| formula | system | theory | remark | stable charge state throughout the Si band gap [e] |
|---|---|---|---|---|
| Si dangling bond (backed by two Si and one O) with added OH near the interface of HfO2/SiO2 on Si(001) | 0.5 Å from the bottom SiO2/Si(001) interface (interface 4), on the Si side | HSE | one site in one model; shallow levels aren't counted; a lower structure may be missing | 0.00 |